Computed values

S diffusion along the Σ11 (113)[1-10] symmetric tilt grain boundary in fcc Rh by r²SCAN (remark: this method missed its lab check) => segregation energy from the energetically most favorable site in bulk rhodium (negative if exothermic) -0.64 eV